DFT results

One impact of a neutral 15 eV Ar atom on rearranged amorphous Si₃N₄ with F and NH (incident along the normal, on a line that passes 1.77 Å from H 0.7 Å above the top and 1.30 Å from N at the top, slab at 0 K) was studied in r2SCAN molecular dynamics (remark: not checked against measurements; one trajectory, not a mean; a learned potential made the glass), where its kinetic energy of the reflected Ar equals 2.27 eV, its share of its energy that the reflected Ar keeps equals 15.1 %, its exit angle of the reflected Ar (from the normal) equals 36 degrees and its scattering angle of the reflected Ar (from its incident direction) equals 144 degrees. Within PBEsol molecular dynamics, one impact of a neutral 15 eV Ar atom on Si(100)-(2×1) surface with all dimers doubly occupied by H (one per dimer atom) (incident along the normal, aimed at a point 0.1 Å from the middle of the widest gap between the top atoms, on a line that passes 1.91 Å from Si 1.2 Å below the top and 0.15 Å from Si 2.5 Å below the top, slab at 0 K) (remark: not checked against measurements; one trajectory, not a mean) is found to have a kinetic energy of the reflected Ar of 0.89 eV and a share of its energy that the reflected Ar keeps of 5.9 %.